| crystal | symmetry | method | volume [Å³/atom] |
|---|---|---|---|
| AgSi | Immm | DFT-r2SCAN | 18 |
| rhombohedral Ge₂As₂S₂Te₃ | R3m, No. 160 | rVV10 | 27 |